We ran HSE06 on Mg2LaZnSb3 in P63/mmc and found that its theoretical density is 4.862 g/cm³, its average nearest-neighbor distance is 2.842 Å, its lattice parameter along the a axis is 4.576 Å, its unit cell dimension c is 23.29 Å and its mean first-shell distance ⟨R⟩ for the Sb site is 2.793 Å.
We ran WC on Sc<sub>2</sub>CuAgO<sub>4</sub> in C2/m, monoclinic (at 4.5 GPa) and found that its electron band mass is 0.64 mₑ.